DFT results

crystal	system	method	remark	result
amorphous SiO2 (4.1 F nm⁻²)	etch step (*O)3SiF + H(g) → (*O)2SiHF + *O• (H• breaking the Si-O back bond, from the Si side), initial first coordination shell of one Si: F at 1.56 Å and O at 1.61, 1.62, 1.63 Å, in-plane cell area 1.45 nm²	HSE06-D3(BJ)//r2SCAN+rVV10	this method missed its lab check on barriers; one patch of a glass that a learned potential made; one site of one small amorphous model; semilocal DFT tends to lower or remove radicals' barriers; the surface is metastable, as it has a lower form	Ea from the adsorbed state 2.60 eV; ΔETS (relative to the separated reactants) 2.57 eV; energy barrier for the back reaction 1.58 eV; max_(i<j) (Ej − Ei) along the reaction path 2.60 eV
monoclinic HfO2	Ta_{Hf}-Sr_{Hf}, charge 0, spin 1/2, about C1 symmetry, nucleus: Hf with 7 O at 1.97 to 2.41 Å, 2.09 Å from the atom with the most spin	HSE06	the isotropic part lacks core polarization	¹⁷⁷Hf Fermi contact hyperfine interaction -24.0 MHz; axial part (A∥ − A_iso)/2 of the ¹⁷⁷Hf hyperfine tensor -1.00 MHz